Simulation summary

Formula & Space group & Theory & d$_{NN}$(Cm–Br) [Å] & d$_{NN}$(Cm–I) [Å] \\
\hline
monoclinic CmI$_2$Br & No. 12 & r2SCAN+rVV10 & 2.86 & 3.08 \\